Computed values

* hydroxylated α-cristobalite SiO2(101) (single silanols, 4.9 OH/nm²), band of the torsion of OH bonded to Si (one mode per cell) at the reacting site before the step O-HfBr3* + H2S → O-HfBr2(SH)* + HBr (earlier: HfBr4 binds at O-H and loses Br as HBr), A_cell = 1.6 nm²: r²SCAN+rVV10 (remark: not checked against measurements) surface-normal component of the infrared intensity per cell 0.7 km/mol